Calculated properties

According to r2SCAN+rVV10, a full inhibitor layer of 1,2,4-triazole (bound by triazole + OH* → C2H2N3* + H2O) on amorphous SiO<sub>2</sub> with a methylated surface, used as a model of SiOCH, having 2.8 Si-CH<sub>3</sub> and 1.4 OH per square nanometer (A = 1.45 nm², θ = 0.7 molecules nm⁻²) (remark: another form might fill its gaps; one patch of a glass that a learned potential made; the slab may have a lower form; this layer may not form) has a mean length of the N-Si bonds to the surface of 1.75 Å, a mean Bader charge of a molecule's largest adsorbed fragment of -0.82 e and a change in the cell's dipole moment from the uninhibited surface (positive if its positive end points outward) of -0.19 e Å.